Simulation summary

When a surface Mg atom (bonded to 5 O, and to C of the adsorbate; 0.2 Å above the adsorbate-free surface's top heavy atom) beside intact adsorbed hexafluorobutadiene on bare (100) face of MgO (areal coverage of 0.71 per square nanometer) is calculated with r²SCAN+rVV10 (remark: at best metastable, as a reacted form is lower), the smallest bonded Mg–O distance is 2.01 angstrom, the d_max(Mg–O) is 2.36 angstrom and the Mg–C bond length to the adsorbate is 2.45 angstrom.